Formula, Case, Method, Closest nonbonded contact between adsorbate H and surface Ru [Å]
"CpH adsorbed on Ru(0001), with a full layer of H in fcc hollows", "coverage 0.99 per nm², intact", r2SCAN+rVV10, 3.03